Formula & Symmetry & Case & Method & Remark & Result \\
\hline
Nb4C3 & I4/mmm & - & rev-vdW-DF2 & - & density of states within about 0.2 eV of the Fermi energy 0.416 states/eV per atom \\
Ni3Zn3Si & R-3m & on the lattice of Ni3Zn3Ga & WC & doubtful & density of states within about 0.2 eV of the Fermi energy 0.504 states/eV per atom \\
ScPt5Al2 & I4/mmm & - & hybrid DFT (HSE06) & - & density of states within about 0.2 eV of the Fermi energy 0.148 states/eV per atom; GH 94.02 GPa; Young's modulus (Voigt–Reuss–Hill average) 245.2 GPa; elastic stiffness coefficient c11 305.0 GPa; elastic stiffness coefficient c12 163.2 GPa; elastic stiffness coefficient c13 161.8 GPa \\
Mg3Sr & Fm-3m & - & HSEsol & doubtful: the k-mesh, or the interpolation on it, may be too coarse & density of states within about 0.2 eV of the Fermi energy 0.512 states/eV per atom; ⟨vF⟩ 6.513 10⁵ m/s \\
PtAg & P4/nmm & same cell size and shape as RuPt & DFT (r2SCAN) & - & density of states within about 0.2 eV of the Fermi energy 0.687 states/eV per atom; ⟨vF⟩ 5.051 10⁵ m/s; direction-averaged ωp 6.758 eV; ħω_p,ab 7.498 eV; direction-averaged ρλ 8.075 10⁻¹⁶ Ω m²; (ρλ)_ab 6.574 10⁻¹⁶ Ω m² \\
Pd5TiSi4 & P4/mmm & same cell size and shape as TiRu5Si4 & PBEsol+SOC & - & density of states within about 0.2 eV of the Fermi energy 0.540 states/eV per atom; largest single-site spin moment (m_max) 0.367 μ_B; maximum magnitude of the site-projected orbital moment 0.004 μ_B \\
NiPtAl2 & P4/mmm & - & WC & - & density of states within about 0.2 eV of the Fermi energy 0.417 states/eV per atom; ⟨vF⟩ 6.628 10⁵ m/s \\
AlOs6Si & P4/mmm & - & r2SCAN+rVV10 & - & density of states within about 0.2 eV of the Fermi energy 1.397 states/eV per atom \\
SnGe2Pb5 & R3m & - & DFT (r2SCAN) & - & density of states within about 0.2 eV of the Fermi energy 0.210 states/eV per atom \\
NiLaO2 & P4/mmm & (100)-plane biaxial strain: -2% & DFT (r2SCAN) & - & density of states within about 0.2 eV of the Fermi energy 0.125 states/eV per atom; electron spin polarization in an energy window around EF 54.92 %; largest single-site spin moment (m_max) 0.914 μ_B \\
Ag2YSr & P4/mmm & - & DFT-PBEsol & doubtful: the average over energy may be far from the value at the Fermi level itself, and can even change the other way & density of states within about 0.2 eV of the Fermi energy 0.788 states/eV per atom \\
ScSi & Pnma & - & DFT (r2SCAN) & - & density of states within about 0.2 eV of the Fermi energy 0.459 states/eV per atom \\
ZrSi2 & P6222 & - & DFT (r2SCAN) & - & density of states within about 0.2 eV of the Fermi energy 0.403 states/eV per atom; relative energy vs. the Cmcm polymorph 167.5 meV per atom \\
LaGaSi & Pmmm & - & HSE12+SOC & - & density of states within about 0.2 eV of the Fermi energy 0.177 states/eV per atom \\
Zn2CoZr3 & P4/mmm & - & PBEsol+SOC & not the ground state; doubtful & density of states within about 0.2 eV of the Fermi energy 0.642 states/eV per atom \\
WCu4 & R-3m & - & DFT-PBEsol & - & density of states within about 0.2 eV of the Fermi energy 0.428 states/eV per atom; elastic stiffness coefficient c11 234.1 GPa; elastic stiffness coefficient c12 220.3 GPa; elastic stiffness coefficient c13 118.8 GPa; elastic stiffness coefficient c33 301.5 GPa; elastic stiffness coefficient c44 64.76 GPa \\
Pt2Ta5Zr & P-4m2 & - & DFT (r2SCAN) & - & density of states within about 0.2 eV of the Fermi energy 0.682 states/eV per atom \\
HgZnPb2Bi4 & I-4 & on the lattice of HgZnSn2Bi4 & r2SCAN+SOC & - & density of states within about 0.2 eV of the Fermi energy 0.167 states/eV per atom \\
Lu5N4 & R-3m & - & optB88-vdW & - & density of states within about 0.2 eV of the Fermi energy 0.296 states/eV per atom \\
Pd2Ca & Imma & - & DFT (r2SCAN) & - & density of states within about 0.2 eV of the Fermi energy 0.495 states/eV per atom \\
Ga3NiMg2 & Pmm2 & - & WC & - & density of states within about 0.2 eV of the Fermi energy 0.345 states/eV per atom \\
Ag2RhTi & I4/mmm & at 4.5 gigapascals & OFR2 & - & density of states within about 0.2 eV of the Fermi energy 0.423 states/eV per atom; ⟨vF⟩ 3.996 10⁵ m/s \\
AgNi3Fe2 & P4/mmm & - & DFT (LDA) & - & density of states within about 0.2 eV of the Fermi energy 0.858 states/eV per atom; electron spin polarization in an energy window around EF -29.47 %; largest single-site spin moment (m_max) 2.393 μ_B \\
SrCaPt2Ga & Imm2 & -1.5% biaxial strain in the (010) plane & optB88-vdW & - & density of states within about 0.2 eV of the Fermi energy 0.391 states/eV per atom \\
RhZn2Al6 & P-62m & - & DFT (LDA) & doubtful & density of states within about 0.2 eV of the Fermi energy 0.361 states/eV per atom \\
InZnAg2 & Cmmm & - & DFT (r2SCAN) & - & density of states within about 0.2 eV of the Fermi energy 0.256 states/eV per atom; ⟨vF⟩ 11.30 10⁵ m/s \\
ZrCo2As2 & I4/mmm & - & hybrid DFT (HSE06) & - & density of states within about 0.2 eV of the Fermi energy 0.268 states/eV per atom; electron spin polarization in an energy window around EF -22.56 %; largest single-site spin moment (m_max) 0.977 μ_B \\
ZnFe2Ti3 & P4/mmm & at 7.5 gigapascals & DFT (LDA) & - & density of states within about 0.2 eV of the Fermi energy 0.478 states/eV per atom \\
GeSi5C2 & Amm2 & at 4.5 gigapascals & DFT-PBEsol & - & density of states within about 0.2 eV of the Fermi energy 0.163 states/eV per atom \\
NiPdTe4 & P2/m & - & r2SCAN+D3(BJ) & - & density of states within about 0.2 eV of the Fermi energy 0.463 states/eV per atom \\
hexagonal ZrO & - & shear strain of +5.4% between the [0001] and [1-100] directions & DFT (r2SCAN) & - & density of states within about 0.2 eV of the Fermi energy 0.032 states/eV per atom; strain energy Es 16.23 meV per atom; shear component of the stress tensor 7.459 GPa \\
GaPt6Sb & Fm-3m & - & r2SCAN+SOC & - & density of states within about 0.2 eV of the Fermi energy 0.415 states/eV per atom \\